We ran DFT-PBEsol on IrCs4S2O2 (P-1, no. 2) and found that its D_calc is 5.236 g/cm3, its average nearest-neighbor distance ⟨d_NN⟩ is 2.481 Å, its a is 6.414 Å, its unit-cell edge length b is 6.642 Å, its c is 6.666 Å and its average distance between each O atom and its closest neighbour is 1.810 Å.

When Lu2YFr3S6 (C2/m, no. 12) is calculated with hybrid DFT (HSE06), the D_calc is 6.182 g/cm3, the average nearest-neighbor distance ⟨d_NN⟩ is 2.934 Å, the a is 7.031 Å, the unit-cell edge length b is 12.18 Å, the c is 8.488 Å and the β (conventional cell) is 106.0 deg.

When Bi3Ca8AsO2 (Amm2, no. 38) is calculated with DFT (r2SCAN), the D_calc is 4.852 g/cm3, the average nearest-neighbor distance ⟨d_NN⟩ is 2.672 Å, the a is 6.624 Å, the unit-cell edge length b is 6.623 Å, the c is 16.45 Å and the mean nearest-neighbour (NN) distance of bismuth for a coordination number of 9 is 3.326 Å.

We ran DFT (r2SCAN) on CdZn2CuTi3Si2 (Amm2, no. 38) and found that its D_calc is 6.184 g/cm3, its average nearest-neighbor distance ⟨d_NN⟩ is 2.502 Å, its a is 3.839 Å, its unit-cell edge length b is 10.90 Å, its c is 6.500 Å and its mean nearest-neighbour (NN) distance of titanium for a coordination number of 15 is 2.977 Å.

We ran DFT-PBEsol on AlNiAg2Te4 (C2, no. 5) and found that its D_calc is 6.060 g/cm3, its average nearest-neighbor distance ⟨d_NN⟩ is 2.536 Å and its mean nearest-neighbour (NN) distance of nickel for a coordination number of 4 is 2.444 Å.

When MgZn2HgSTe3 (Pm) is calculated with DFT-PBEsol, the D_calc is 5.641 g/cm3, the average nearest-neighbor distance ⟨d_NN⟩ is 2.521 Å, the a is 7.441 Å, the unit-cell edge length b is 4.321 Å, the c is 7.446 Å and the β (conventional cell) is 108.7 deg.

When NbCuO3 (R-3, no. 148) is calculated with DFT (r2SCAN), the D_calc is 5.973 g/cm3, the average nearest-neighbor distance ⟨d_NN⟩ is 1.949 Å, the a is 5.258 Å and the c is 14.24 Å.

When Ni5FeB4 (C2/m, no. 12) is calculated with DFT-PBEsol, the D_calc is 7.752 g/cm3, the average nearest-neighbor distance ⟨d_NN⟩ is 1.977 Å, the a is 5.378 Å, the unit-cell edge length b is 6.184 Å, the c is 5.372 Å and the β (conventional cell) is 109.7 deg.

When AgZn2Y3 (P-3m1, no. 164) is calculated with DFT (r2SCAN), the D_calc is 6.061 g/cm3, the average nearest-neighbor distance ⟨d_NN⟩ is 3.077 Å, the a is 5.070 Å, the c is 6.219 Å, the mean nearest-neighbour (NN) distance of silver for a coordination number of 8 is 3.113 Å and the mean nearest-neighbour (NN) distance of zinc for a coordination number of 8 is 3.103 Å.

We ran DFT (r2SCAN) on Cu2AuPdLu4 (Pm, no. 6) and found that its D_calc is 11.30 g/cm3, its average nearest-neighbor distance ⟨d_NN⟩ is 2.802 Å, its a is 5.373 Å, its unit-cell edge length b is 4.451 Å, its c is 6.945 Å and its β (conventional cell) is 90.57 deg.

When TiHf2SiGe (Cm, no. 8) is calculated with DFT (r2SCAN), the D_calc is 9.453 g/cm3, the average nearest-neighbor distance ⟨d_NN⟩ is 2.562 Å, the a is 10.92 Å, the unit-cell edge length b is 3.785 Å, the c is 9.758 Å and the β (conventional cell) is 118.3 deg.

We ran DFT (r2SCAN) on Pt8CuAg (P4/m) and found that its D_calc is 19.04 g/cm3, its average nearest-neighbor distance ⟨d_NN⟩ is 2.721 Å, its a is 6.223 Å, its c is 3.902 Å, its mean nearest-neighbour (NN) distance of copper for a coordination number of 12 is 2.737 Å and its mean nearest-neighbour (NN) distance of silver for a coordination number of 12 is 2.810 Å.

When Pd2Cs4Te3Se (Pm, no. 6) is calculated with hybrid DFT (HSE06), the D_calc is 5.383 g/cm3, the average nearest-neighbor distance ⟨d_NN⟩ is 2.934 Å, the a is 7.068 Å, the unit-cell edge length b is 4.024 Å, the c is 13.08 Å and the β (conventional cell) is 90.44 deg.

We ran DFT (r2SCAN) on Sr2AlGaP4O16 (C2/m) and found that its D_calc is 3.606 g/cm3, its average nearest-neighbor distance ⟨d_NN⟩ is 1.644 Å, its a is 16.31 Å, its unit-cell edge length b is 5.132 Å, its c is 7.993 Å and its β (conventional cell) is 116.2 deg.

When AgCu3Pd6Sr2 (P-6m2, no. 187) is calculated with DFT (r2SCAN), the D_calc is 8.513 g/cm3, the average nearest-neighbor distance ⟨d_NN⟩ is 2.676 Å, the a is 5.480 Å, the c is 8.342 Å, the mean nearest-neighbour (NN) distance of copper for a coordination number of 6 is 2.596 Å and the mean nearest-neighbour (NN) distance of silver for a coordination number of 6 is 2.683 Å.

When MnAg8Cu2 (C2/m) is calculated with DFT-PBEsol, the D_calc is 10.15 g/cm3, the average nearest-neighbor distance ⟨d_NN⟩ is 2.725 Å, the a is 14.19 Å, the unit-cell edge length b is 3.983 Å, the c is 6.316 Å and the β (conventional cell) is 106.7 deg.

We ran DFT (r2SCAN) on MoTa2W6Nb3 (Immm, no. 71) and found that its D_calc is 15.36 g/cm3, its average nearest-neighbor distance ⟨d_NN⟩ is 2.769 Å, its a is 4.544 Å, its unit-cell edge length b is 9.092 Å, its c is 9.631 Å and its mean nearest-neighbour (NN) distance of molybdenum for a coordination number of 8 is 2.768 Å.

We ran DFT (r2SCAN) on PdNi3Ti4Hf4 (Pm, no. 6) and found that its D_calc is 9.713 g/cm3, its average nearest-neighbor distance ⟨d_NN⟩ is 2.484 Å, its a is 6.426 Å, its unit-cell edge length b is 4.249 Å, its c is 7.438 Å and its β (conventional cell) is 90.23 deg.

When Li4Ba2Cd4SiGe3 (Cm) is calculated with DFT-PBEsol, the D_calc is 5.407 g/cm3, the average nearest-neighbor distance ⟨d_NN⟩ is 2.788 Å, the a is 17.44 Å, the unit-cell edge length b is 4.526 Å, the c is 7.857 Å and the β (conventional cell) is 98.77 deg.

When KReClF5 (I4mm) is calculated with DFT (r2SCAN), the D_calc is 2.967 g/cm3, the average nearest-neighbor distance ⟨d_NN⟩ is 2.029 Å, the a is 6.298 Å, the c is 10.04 Å, the average distance between each F atom and its closest neighbour is 1.901 Å and the average distance between each Cl atom and its closest neighbour is 2.301 Å.

When PtIrBaS6 (P312, no. 149) is calculated with DFT (r2SCAN), the D_calc is 5.225 g/cm3, the average nearest-neighbor distance ⟨d_NN⟩ is 2.431 Å, the a is 6.153 Å, the c is 6.951 Å and the mean nearest-neighbour (NN) distance of sulfur for a coordination number of 2 is 2.345 Å.

When BiSb3Se8 (P1, no. 1) is calculated with r2SCAN+D3(BJ), the D_calc is 5.851 g/cm3, the average nearest-neighbor distance ⟨d_NN⟩ is 2.532 Å, the a is 5.981 Å, the unit-cell edge length b is 8.098 Å, the c is 8.354 Å and the mean nearest-neighbour (NN) distance of antimony for a coordination number of 5 is 2.824 Å.

We ran DFT (r2SCAN) on Al4CdAs2P2S (Pm, no. 6) and found that its D_calc is 3.468 g/cm3, its average nearest-neighbor distance ⟨d_NN⟩ is 2.389 Å, its a is 6.861 Å, its unit-cell edge length b is 3.963 Å, its c is 16.51 Å and its β (conventional cell) is 97.96 deg.

When BiPd2 (Cmc21, no. 36) is calculated with DFT (r2SCAN), the D_calc is 12.26 g/cm3, the average nearest-neighbor distance ⟨d_NN⟩ is 2.754 Å, the a is 3.514 Å, the unit-cell edge length b is 18.23 Å, the c is 7.134 Å and the mean nearest-neighbour (NN) distance of bismuth for a coordination number of 6 is 2.795 Å.